{"compound": "LiCu2Zn2", "space_group": "Cmcm, no. 63", "method": "DFT (r2SCAN)", "net magnetic moment [μB/atom]": 0.00}
{"compound": "NiNb3Se6", "space_group": "P6322", "method": "DFT (r2SCAN)", "net magnetic moment [μB/atom]": 0.00}
{"compound": "RbAs", "space_group": "P212121", "method": "DFT (r2SCAN)", "net magnetic moment [μB/atom]": 0.00}
{"compound": "barium iodate", "space_group": "C2/c, no. 15", "method": "hybrid DFT (HSE06)", "net magnetic moment [μB/atom]": 0.00}
{"compound": "Ag2CuSbSe4", "space_group": "I-4", "method": "r²SCAN+rVV10", "net magnetic moment [μB/atom]": 0.00}
{"compound": "In2GeSe4", "space_group": "C2/m, no. 12", "method": "DFT (r2SCAN)", "net magnetic moment [μB/atom]": 0.00}
{"compound": "Ag16Be8Si8Te31S", "space_group": "P1, no. 1", "method": "HSEsol", "net magnetic moment [μB/atom]": 0.00}
{"compound": "stannite-type Cu2HgSiTe4", "method": "DFT (PBEsol)", "net magnetic moment [μB/atom]": 0.00}
{"compound": "LaNbGe3", "space_group": "P6_3/mmc, no. 194", "method": "r²SCAN+rVV10", "net magnetic moment [μB/atom]": 0.00}
{"compound": "KAlSb4", "space_group": "Pnma, no. 62", "method": "r²SCAN+rVV10", "net magnetic moment [μB/atom]": 0.00}
{"compound": "Pd2Cu", "space_group": "I4/mmm, no. 139", "method": "DFT (r2SCAN)", "net magnetic moment [μB/atom]": 0.00}
{"compound": "Y2CoMnO6", "space_group": "P21/c", "method": "DFT (r2SCAN)", "net magnetic moment [μB/atom]": 0.00}